Within r2SCAN, an O vacancy with added 2 H near the interface of amorphous Al2O3 on β-Ga2O3(-201) (3.1 Å into the amorphous Al2O3 from interface 1) (remark: one site in one model; the passivant doesn't stay bonded at the defect; its depth differs with its charge; this method missed its lab check) is found to have an O-H bond distance, charge state +4 of 0.989 Å, a harmonic O-H stretch frequency at charge +4 of 3227 cm-1, an O-H stretch wavenumber with anharmonic correction, charge +4 of 2899 cm-1, a harmonic O-D stretch wavenumber at charge state +4 of 2349 cm-1 and an anharmonic O-D LVM wavenumber, q = +4 of 2177 cm-1.
a C dangling bond (backed by three Si) with added OH near the interface of Al2O3 on 4H-SiC(0001) (distance from interface 2 1.1 Å, within 4H-SiC, (000-1) C-face in contact with Al2O3) was studied in r2SCAN (remark: one site in one model; the passivant also bonds to other atoms; its depth differs with its charge; this method missed its lab check), where its O-H bond distance, charge state 0 equals 0.989 Å, its harmonic O-H stretch frequency at charge 0 equals 3139 cm-1, its O-H stretch wavenumber with anharmonic correction, charge 0 equals 2771 cm-1, its harmonic O-D stretch wavenumber at charge state 0 equals 2285 cm-1 and its anharmonic O-D LVM wavenumber, q = 0 equals 2094 cm-1.
a Ga dangling bond (backed by three As) with added OH near the interface of HfO2 on GaAs(110) (0.9 Å into the GaAs from interface 2, the lower (110) face of GaAs against HfO2) was studied in r2SCAN (remark: one site in one model; the passivant also bonds to other atoms; this method missed its lab check), where its O-H bond distance, charge state 0 equals 0.968 Å, its harmonic O-H stretch frequency at charge 0 equals 3692 cm-1, its O-H stretch wavenumber with anharmonic correction, charge 0 equals 3490 cm-1, its harmonic O-D stretch wavenumber at charge state 0 equals 2688 cm-1 and its anharmonic O-D LVM wavenumber, q = 0 equals 2581 cm-1.
Within r2SCAN, an O vacancy with added NH near the interface of amorphous SiO2 on amorphous InGaZnO4 (0.3 Å into the amorphous SiO2 from interface 1) (remark: one site in one model; the passivant doesn't stay bonded at the defect; this method missed its lab check) is found to have an O-H bond distance, charge state +2 of 0.993 Å, a harmonic O-H stretch frequency at charge +2 of 3181 cm-1, an O-H stretch wavenumber with anharmonic correction, charge +2 of 2828 cm-1, a harmonic O-D stretch wavenumber at charge state +2 of 2316 cm-1 and an anharmonic O-D LVM wavenumber, q = +2 of 2132 cm-1.
a Ge dangling bond (backed by two Si and one Ge) with added OH near the interface of SiO2 on relaxed Si0.75Ge0.25(001) (0.9 angstroms inside the Si0.75Ge0.25 from interface 1) was studied in r2SCAN (remark: one site in one model; this method missed its lab check), where its O-H bond distance, charge state 0 equals 0.964 Å, its harmonic O-H stretch frequency at charge 0 equals 3785 cm-1, its O-H stretch wavenumber with anharmonic correction, charge 0 equals 3613 cm-1, its harmonic O-D stretch wavenumber at charge state 0 equals 2755 cm-1 and its anharmonic O-D LVM wavenumber, q = 0 equals 2664 cm-1.
Within r2SCAN, V_O with 2 H added near the interface of Al2O3 on Ga-terminated GaAs(001) (0.1 Å into the amorphous Al2O3 from interface 1, the upper cation-terminated (001) face of GaAs against Al2O3) (remark: one site in one model; this method missed its lab check) is found to have an O-H bond distance, charge state +2 of 0.979 Å, a harmonic O-H stretch frequency at charge +2 of 3476 cm-1, an O-H stretch wavenumber with anharmonic correction, charge +2 of 3221 cm-1, a harmonic O-D stretch wavenumber at charge state +2 of 2531 cm-1 and an anharmonic O-D LVM wavenumber, q = +2 of 2397 cm-1.
Within r2SCAN, near-interfacial V_O defect containing 2 added H atoms, m-HfO2(001) on a-SiO2 (interface 1, 0.7 Å deep in the monoclinic HfO2) (remark: one site in one model; this method missed its lab check) is found to have an O-H bond distance, charge state +2 of 0.963 Å, a harmonic O-H stretch frequency at charge +2 of 3796 cm-1, an O-H stretch wavenumber with anharmonic correction, charge +2 of 3623 cm-1, a harmonic O-D stretch wavenumber at charge state +2 of 2763 cm-1 and an anharmonic O-D LVM wavenumber, q = +2 of 2671 cm-1.